{"formula": "cubic scandium trialuminide", "sg": "Pm3̄m, no. 221", "case": "random substitution of aluminum by antimony, concentration 4% on the aluminum sublattice, 2.9 per 100 sites overall, frozen ions, orientationally averaged", "xc": "LDA + Kubo-Greenwood on PBEsol geometries", "remark": "the extrapolation to zero broadening is over 20% unsure", "residual resistivity [μΩ cm]": 9.1, "residual resistivity per defect concentration [μΩ cm per % of sites]": 3.2}
{"formula": "hydroxylated (0001) slab of wurtzite ZnO (bridging OH: 5.6 nm⁻²)", "case": "surface O atom (bonded to H and Zn, and to Zn of the adsorbate; 0.6 Å above the adsorbate-free surface's top heavy atom) beside the adsorbed product of the step O-H* + ZnMe2 → O-ZnMe* + CH4, 0.92 nm⁻² coverage", "xc": "r2SCAN ΔSCF on r2SCAN+rVV10 geometries", "remark": "its lab check passed, but had no case like this; the slab has an unscreened polarization field; the slab's own field lowers the top's lines by roughly 0.2 eV against the substrate's; the product may have lower forms", "core-level O 1s binding energy (from the vacuum level of the adsorbate-free surface, calibrated to one measured line) [eV]": 534.58, "core-level O 1s binding-energy shift (relative to the substrate's own line) [eV]": 1.30, "initial-state part of the O 1s shift (relative to the substrate's own line) [eV]": 0.15}
{"formula": "conversion of adsorbed Rh(acac)(CO)₂ into Rh(CH₃C(O)CHC(CH₂)O)(CO)₂* and H* on Rh(111) pre-covered with 7.6 CO species nm⁻²", "case": "1.57 nm² cell, acac: acetylacetonate", "xc": "harmonic transition-state theory on RPBE//rev-vdW-DF2", "remark": "the barrier may be far too high, as the path may not begin at the reactant's lowest pose; may be too fast, as any rise to the separated fragments isn't counted; the reactant is unbound in this method, so this means little", "log10 of the forward rate constant in s⁻¹ (200 °C)": -13.3, "log10 of the forward rate constant in s⁻¹ (300 °C)": -9.0, "log10 of the forward rate constant in s⁻¹ (400 °C)": -6.0}
{"formula": "single Ir adatom on uncoated InP(110)", "xc": "r2SCAN+rVV10", "remark": "probably depends on the cell's size", "height above the clean surface's outermost atom (at the easiest hop's saddle) [Å]": -0.44, "Bader charge (at the easiest hop's saddle) [e]": -0.54, "magnitude of its Hirshfeld spin moment (at the easiest hop's saddle) [μB]": 0.50}
{"formula": "amorphous In-Ga-Zn oxide (In:Ga:Zn = 1:3:6)", "case": "O atom (bonded to 1 In, 1 Ga and 2 Zn; 3.19 Å from the defect) at interstitial H (charge -1; as H on metal; nearest metals Zn at 1.7 Å, Zn at 1.8 Å, Zn at 1.9 Å, Zn at 2.4 Å and Ga at 3.1 Å)", "xc": "r2SCAN", "remark": "such values missed their lab check; a learned potential made the glass; usually not the lowest form at this charge; includes a lasting rearrangement of the glass", "quadrupole coupling C_Q of ¹⁷O [MHz]": 2.22, "field-gradient asymmetry η": 0.17}
{"formula": "rock-salt magnesium oxide", "case": "Cr on the Mg site, charge 0, spin 2, about D4h symmetry, nucleus: Mg with 6 O at 2.05 to 2.11 Å, 4.23 Å from the atom with the most spin, mean of 4 alike", "xc": "r2SCAN on HSE06 geometries", "remark": "the isotropic part lacks core polarization", "isotropic ²⁵Mg hyperfine coupling a [MHz]": -0.59, "axial ²⁵Mg hyperfine coupling b (A∥ = a + 2b) [MHz]": -0.09}
{"formula": "a-InGaZnO₄ obtained at a quenching rate of 270 K ps⁻¹", "case": "O atom (bonded to 2 Ga and 1 Zn; 3.01 Å from the defect) at an O vacancy with one H 4.0 Å away (charge -1; as H on metal; the missing O was bonded to 2 In and 1 Ga; the metals nearest to the vacant site are Zn at 1.7 Å, In at 2.0 Å, In at 2.5 Å, Zn at 3.0 Å and Ga at 3.5 Å)", "xc": "LAK on r2SCAN geometries", "remark": "such values missed their lab check; a learned potential made the glass; it may ionize in a larger cell; metals trap two of the electrons, and in HSE06 such forms are almost never as stable as charge +1; the sign means little, as η is near 1", "quadrupole coupling C_Q of ¹⁷O [MHz]": 2.94}
{"formula": "an O vacancy with added S near the interface of amorphous SiO2 on amorphous InGaZnO4", "case": "0.7 Å into the amorphous InGaZnO4 from interface 2", "xc": "r2SCAN", "remark": "one site in one model; one charge is only metastable; the glass itself may hold the carrier; the same calculation in HSE06 missed its lab check", "transition level above valence band of amorphous InGaZnO4 (+2/+1) [eV]": 1.57}
{"formula": "La₂O₃(0001) (hexagonal, hydroxylated, 10.0 OH/nm²)", "case": "Ti atom (in C6H18N3Ti; bonded to 3 N, and to 2 O of the surface) of the adsorbed product of the step O-H* + Ti(NMe2)4 → O-Ti(NMe2)3* + HNMe2, 0.83 nm⁻² coverage", "xc": "r2SCAN ΔSCF on r2SCAN+rVV10 geometries", "remark": "its lab check passed, but had no case like this; one of several forms of this termination; the surface is metastable, as it has a lower form; its calibration, in a metal, may not carry over; the product may have lower forms; a little less sure, as it converged slowly; less sure for a transition metal in a compound", "core-level Ti 2p3/2 binding energy (from the vacuum level of the adsorbate-free surface, calibrated to one measured line) [eV]": 459.69}
{"formula": "hexagonal molybdenum monocarbide", "sg": "P6̄m2, no. 187", "case": "Rh diffusion by exchange with a vacancy, substitutional on the Mo site, paired with V_Mo", "xc": "optB86b-vdW on r2SCAN geometries", "remark": "not checked against measurements", "solute-vacancy binding energy (positive if they attract) [eV]": 0.48}
{"formula": "wurtzite-structure GaN containing 16.7 at.% magnesium and 16.7 at.% hafnium relative to total cations", "case": "(0001) growth plane, 0% biaxial strain, disorder represented by a single quasi-random Ga₃₂Mg₈Hf₈N₄₈ supercell", "xc": "PBEsol", "remark": "not checked against measurements", "longitudinal sound speed along c at open circuit [km/s]": 6.37}
{"formula": "reaction Ru(CH2CHCHCH2)(PhEt)* + O* → Ru(CH2CHCHCH2)* + cyclo[C(CH2CH3)(O)CHCHCHCHCH]* on Ru(0001)", "case": "PhEt: ethylbenzene", "xc": "r2SCAN+rVV10//rev-vdW-DF2", "remark": "this method puts whole depositions too far uphill; a bond is so stretched that an adsorbate may be little more than its pieces", "reaction energy (each species adsorbed separately) [eV]": 0.46}
{"formula": "amorphous In-Ga-Zn oxide (In:Ga:Zn = 4:1:1)", "case": "In atom (bonded to 5 O; 3.42 Å from the defect) at interstitial H (charge +1; as a hydroxyl; nearest metals Ga at 2.3 Å, Ga at 2.6 Å, In at 2.7 Å, Zn at 3.2 Å and In at 3.2 Å)", "xc": "r2SCAN", "remark": "such values missed their lab check, which had only other elements; a learned potential made the glass", "quadrupole coupling C_Q of ¹¹⁵In [MHz]": 276, "field-gradient asymmetry η": 0.27}
{"formula": "a bilayer of GaSe-type Ga2SeTe (Se-Ga-Ga-Te from the bottom) on ZrSe2 in AbC BccB stacking", "case": "sites lettered from the bottom, anions in capitals, strained to a common lattice", "xc": "optB86b-vdW", "remark": "not checked against measurements; rough, as the gap is nearly or fully closed; sensitive to the choice of valence shells", "energy relative to AbC AbbA stacking [meV per unit cell]": 23.93, "interlayer spacing between the facing atomic planes [Å]": 3.189}
{"formula": "interstitial Rh in amorphous Y₂Si₂O₇", "case": "q = +1, EF = Eg/2 above the VBM, average of the lowest-energy sites of all cells", "xc": "r2SCAN", "remark": "not checked against measurements; a learned potential made the glass", "solution energy (against bulk Rh) [eV]": 2.41, "solution energy (against a free Rh atom) [eV]": -3.00}
{"formula": "adjacent Nb-on-W and C-on-Se substitution pair in suspended monolayer 2H-WSe₂", "xc": "HSE06", "remark": "not checked against measurements", "formation energy when neutral (from bcc Nb, graphite, bcc W and solid Se) [eV]": 2.44}
{"formula": "diamond cubic Si", "sg": "Fd-3m", "case": "Zn on Si's site next to interstitial Co, charge -1, spin 1, about C3v symmetry, nucleus: Si with 4 Si at 2.36 to 2.39 Å and 1 Co at 2.78 Å, 2.78 Å from the atom with the most spin, mean of 3 alike", "xc": "r2SCAN on HSE06 geometries", "net spin on the atom (in its Voronoi cell) [electrons]": -0.005}
{"formula": "Pca2₁ HfO₂ with 6.25% Y on cation sites, compensated by vacancies on 1.56% of O sites", "case": "in-plane lattice fixed to the polar phase's (001) plane at +2% biaxial strain, most stable orientation of this phase, one Hf₃₀Y₂O₆₃ special quasirandom structure", "xc": "r2SCAN", "remark": "not checked against measurements", "shortest edge of the pseudocubic cell [Å]": 4.994, "middle edge of the pseudocubic cell [Å]": 5.147, "longest edge of the pseudocubic cell [Å]": 5.366}
{"formula": "zinc-blende gallium phosphide", "case": "Cd on the Ga site, lowest-energy configuration for each charge state", "xc": "HSE06", "remark": "not checked against measurements", "change in formation energy at a hydrostatic volume change of -1.5% (charge -1, Fermi level at the valence band top) [meV]": 74, "change in formation energy at a hydrostatic volume change of +1.5% (charge -1, Fermi level at the valence band top) [meV]": -72, "change in formation energy at -2% biaxial strain in the (001) plane (charge -1, Fermi level at the valence band top) [meV]": 24, "change in formation energy at +2% biaxial strain in the (001) plane (charge -1, Fermi level at the valence band top) [meV]": -253, "change in formation energy at -1% strain under uniaxial stress along [110] (charge -1, Fermi level at the valence band top) [meV]": -34, "change in formation energy at +1% strain under uniaxial stress along [110] (charge -1, Fermi level at the valence band top) [meV]": -62}
{"formula": "amorphous In-Ga mixed oxide with a molar In-to-Ga ratio of 3:1", "case": "O atom (bonded to 3 In and 1 Ga at 1.87 to 2.33 Å), defect-free, melt-quenched sample 5", "xc": "r2SCAN", "remark": "such values missed their lab check; a learned potential made the glass", "quadrupole coupling C_Q of ¹⁷O [MHz]": -2.55, "field-gradient asymmetry η": 0.68}
{"formula": "clean Si₀.₅Ge₀.₅(100)-p(2×2) with buckled dimers", "case": "Ru atom (bonded to 8 C, and to Si and Ge of the surface) of intact adsorbed RuCp2, 0.82 nm⁻² coverage", "xc": "HSE06 ΔSCF on r2SCAN+rVV10 geometries", "remark": "its lab check passed, but had no case like this; one random arrangement of the alloy; partly dissociated, with a bond stretched by over 18%; its calibration, in a metal, may not carry over; less sure for a transition metal in a compound", "core-level Ru 3d5/2 binding energy (from the vacuum level of the adsorbate-free surface, calibrated to one measured line) [eV]": 285.45}
{"formula": "the reaction Hf(CH3O)(MeCp)2(CH3)(NH)* → Hf(CH3O)(MeCp)2(CH3)* + NH* on Hf/N-terminated HfN(100)", "xc": "RPBE//rev-vdW-DF2", "activation barrier from the adsorbed reactant [eV]": 2.31}
{"formula": "tetragonal Al₃Ru₂", "sg": "I4/mmm, no. 139", "case": "interstitial P, in 1 bar PH₃ + 1 bar H₂, provided no compound precipitates", "xc": "RPBE on rescaled r2SCAN geometries", "remark": "not checked against measurements", "log10 of the solubility in P atoms per host atom (100 °C)": -32.0, "log10 of the solubility in P atoms per host atom (400 °C)": -17.7, "log10 of the solubility in P atoms per host atom (800 °C)": -11.0}
{"formula": "the reaction SiH3CH3* → SiH2CH3* + H* on Si-terminated Mo3Si(110) precovered with 17.7 Si per nm²", "case": "1.35 nm² cell", "xc": "harmonic transition-state theory on optB88-vdW//rev-vdW-DF2", "remark": "the same calculation in rev-vdW-DF2 missed its lab check on clean surfaces' barriers; the surface itself rearranges; the layer rearranges into a lower form than its reference; the search may have missed a lower arrangement of the layer", "log10 of the backward rate constant in s⁻¹ (300 °C, per site at unit coverages)": 1.3}
{"formula": "exit-channel complex of the protolysis Ta(CH₃O)₃(OH)₂(g) + H₂O(g) → Ta(CH₃O)₂(OH)₃(g) + CH₃OH(g)", "case": "singlet spin state", "xc": "ωB97X-D3(BJ)", "H-O distance (bond that the reaction forms) [Å]": 0.97, "H-O Mayer bond order (bond that the reaction forms)": 0.92}
{"formula": "wurtzite aluminum nitride", "case": "Mo on the Al site, charge 0, spin 1/2, about Cs symmetry, nucleus: Al with 4 N at 1.86 to 1.90 Å, 3.23 Å from the atom with the most spin, mean of 2 alike", "xc": "HSE06", "remark": "the ground state is unsure; the isotropic part lacks core polarization", "principal ²⁷Al hyperfine value (smallest in size) [MHz]": 5.66, "principal ²⁷Al hyperfine value (middle in size) [MHz]": 6.09, "principal ²⁷Al hyperfine value (largest in size) [MHz]": 8.92}
{"formula": "reaction MoH2Cp2* + O* → MoH2(Cp)* + cyclo[CH(O)CHCHCHCH]* on Mo(110)", "xc": "harmonic transition-state theory on rev-vdW-DF2", "remark": "this method missed its lab check on barriers; an adsorbate's ring lies on the surface, and has nearly left its metal", "log10 of the forward rate constant in s⁻¹ (200 °C, per site at unit coverages)": -14.4, "log10 of the forward rate constant in s⁻¹ (300 °C, per site at unit coverages)": -9.6, "log10 of the forward rate constant in s⁻¹ (400 °C, per site at unit coverages)": -6.2}
{"formula": "amorphous In-Ga-Zn-O (In:Ga:Zn = 3:2:1)", "case": "O atom (bonded to 3 In and 1 Ga; 2.51 Å from the defect) at interstitial H (charge -1; as a hydroxyl; nearest metals Ga at 2.3 Å, In at 2.3 Å, In at 2.6 Å, In at 2.9 Å and Ga at 2.9 Å)", "xc": "LAK on r2SCAN geometries", "remark": "such values missed their lab check; a learned potential made the glass; it may ionize in a larger cell; metals trap two of the electrons, and in HSE06 such forms are almost never as stable as charge +1", "quadrupole coupling C_Q of ¹⁷O [MHz]": -2.11}
{"formula": "LaCl₃(101̄0)", "case": "top La atom (originally bonded to 8 Cl) carrying 2 Me2amd (the surface has 2 Cl fewer; Me2amd = N,N'-dimethylacetamidinate), 1.96 nm^2 surface supercell", "xc": "r2SCAN+rVV10", "Bader charge of the La atom [e]": 2.12, "total Bader charge of the ligands [e]": -1.21, "outward displacement of the La atom [Å]": 0.31, "length of the La atom's shortest bond to the surface [Å]": 2.89, "number of the La atom's remaining bonds to the surface": 6}
{"formula": "amorphous In-Ga-Zn-O (In:Ga:Zn = 1:4:1)", "case": "O atom (bonded to 3 In; 2.46 Å from the defect) at an O vacancy (charge +2; the missing O was bonded to 3 In and 1 Ga; nearest metals In at 2.4 Å, In at 2.5 Å, In at 2.5 Å, Ga at 2.5 Å and Ga at 3.2 Å)", "xc": "r2SCAN", "remark": "not checked against measurements; a learned potential made the glass; includes a lasting rearrangement of the glass; without the cell's charged background, about 0.2 eV higher per unit of positive charge; with the core hole its sign may differ", "initial-state O 1s binding-energy shift (relative to its element's mean in the defect-free film) [eV]": -0.69, "initial-state O 1s binding-energy shift (relative to the same atom without the defect) [eV]": 0.01}
{"formula": "Ge(100)-(2×1), with one H on each dimer atom", "case": "etch step (*Ge)2(*GeH)GeF + F(g) → (*Ge)2GeF2 + *GeH• (F• breaking the Ge-Ge dimer bond), 1.28 nm² cell", "xc": "RPBE//r2SCAN+rVV10", "remark": "not checked against measurements", "reaction energy (from the separated reactants to the product) [eV]": -3.08}
{"formula": "ZrO₂(001) (monoclinic, hydroxylated, bridging OH at 7.5 nm⁻²)", "case": "N atom (in C9H24N3Zr; bonded to 2 C and Zr; one of 2 alike) of the adsorbed product of the step O-H* + Zr(NEtMe)4 → O-Zr(NEtMe)3* + HNEtMe, 0.93 nm⁻² coverage", "xc": "r2SCAN ΔSCF on r2SCAN+rVV10 geometries", "remark": "not checked against measurements; the product may have lower forms", "core-level N 1s binding-energy shift (relative to N bonded to 2 C and Zr in gaseous Zr(NEtMe)4) [eV]": -0.36, "initial-state part of the N 1s shift (relative to N bonded to 2 C and Zr in gaseous Zr(NEtMe)4) [eV]": 0.52, "final-state (screening) part of the N 1s shift (relative to N bonded to 2 C and Zr in gaseous Zr(NEtMe)4) [eV]": -0.88}